Simulation summary

C$_{10}$H$_{20}$Cl$_2$CuN$_4$O$_{10}$ (P$\bar{1}$) by HSE => theoretical energy band gap 3.68 eV
AsTeSe (C2/m) by GW (G0W0@r2SCAN) => theoretical energy band gap 0.72 eV
Rb2PaTaO6 (P4mm) by HSE => theoretical energy band gap 4.83 eV
WAlO$_4$ (Cmmm) by GW (G0W0@r2SCAN) => theoretical energy band gap 1.53 eV